Computed values

PBEsol run on MoCoGe4 in Pmc21 finished: DOS near EF (about ±0.4 eV) = 0.420 states/eV per atom